{"formula": "RuCl2(CO)3 adsorbed on Al/Ru-terminated RuAl(110)", "xc": "rev-vdW-DF2", "d_min(Ru–Al), adsorbate Ru to surface Al [angstrom]": 2.67, "shortest Ru(adsorbate)–Ru(surface) bond length [angstrom]": 2.76, "d_min(C–Ru), adsorbate C to surface Ru [angstrom]": 2.10, "d_min(C–Al), adsorbate C to surface Al [angstrom]": 2.34, "d_min(O–Ru), adsorbate O to surface Ru [angstrom]": 2.27, "d_min(Cl–Ru), adsorbate Cl to surface Ru [angstrom]": 2.48}